Calculated properties

Calculations on a BaV<sub>3</sub>O<sub>8</sub>(102) slab [P-1] (terminated by a half layer of O, with O beneath, from the bulk band edges) with r2SCAN+U yield an EA of 5.47 eV.

With DFT-HSE06, we obtain for Mn on Sn's site in K2Au2SnS4 [P-1] a charge-state transition level (+/0) referenced to the VBM of 0.27 eV, a charge-state transition level (+/0) under the CBM of 2.40 eV, a charge-state transition level (0/−) referenced to the VBM of 0.84 eV, a charge-state transition level (0/−) under the CBM of 1.82 eV, a charge-state transition level (−/2−) referenced to the VBM of 1.78 eV and a charge-state transition level (−/2−) under the CBM of 0.89 eV.

With r2SCAN+rVV10, we obtain for the (111) surface of vacancy-ordered double perovskite Cs2TeCl6 [Fm-3m] (ending in CsCl3 over Te) an average surface stress (f<sub>xx</sub> + f<sub>yy</sub>)/2 (positive in tension) of 0.0 N/m.

With DFT-HSE06, we obtain for a substitutional fluorine impurity at the selenium site in ordered Cd<sub>0.25</sub>Zn<sub>0.75</sub>Se [P-43m] a charge-state transition level (+/−) referenced to the VBM of 1.96 eV and a charge-state transition level (+/−) under the CBM of 0.14 eV.

Calculations on Zr2NiP2 [P63/mmc] with DFT-r2SCAN yield a mean atomic volume of 16.1 Å3/atom.

With DFT-r2SCAN, we obtain for a dicalcium magnesium disilicate(001) slab [P-42<sub>1</sub>m] (terminated by a half layer of Ca, with 2 O beneath) a shift of the outer Ca atoms toward the vacuum, relative to the slab midplane of -0.53 Å.

With r2SCAN+rVV10, we obtain for an ordered GeSe<sub>0.75</sub>S<sub>0.25</sub>(001) slab [P-1] (Ge-terminated, with Ge and 2 Se beneath, from the bulk band edges) an EA of 3.78 eV.

Calculations on a pair made of a substitutional sulfur impurity at the oxygen site and a substitutional carbon impurity at the oxygen site in monoclinic gallium oxide with PBE0 (remark: the host may rearrange around C_O(+2)) yield an E<sub>bind</sub> (C<sub>O</sub><sup>2+</sup> + S<sub>O</sub><sup>0</sup> ⇌ (C<sub>O</sub>–S<sub>O</sub>)<sup>2+</sup>, positive = bound) of 0.56 eV.